Calculations on SrMg$_{2}$Ir$_{2}$ intermetallic (I4/mmm, tetragonal) with PET-OMAD-S (machine-learned potential) yield a heat of formation of -0.15 eV/atom.

Calculations on Ge substituting for C (site 2 of 2) in Ti4C3O (Cmmm) (1 in 12) with LDA (remark: doubtful: it includes the strain energy of another functional's geometry) yield an energy of substitution of 3.74 eV.

Calculations on In$_{2}$Al$_{3}$P$_{2}$As$_{3}$ (Imm2, orthorhombic) with HSE06 yield a calculated largest energy gap near the Fermi level of 1.772 eV and a calculated highest occupied to lowest unoccupied eigenvalue gap of 1.772 eV.

Calculations on Mg$_{2}$Al$_{2}$Se$_{3}$Te$_{2}$ (P-3m1, trigonal) with r2SCAN+D3(BJ) yield an average volume per atom of 25.9 Å³ per atom.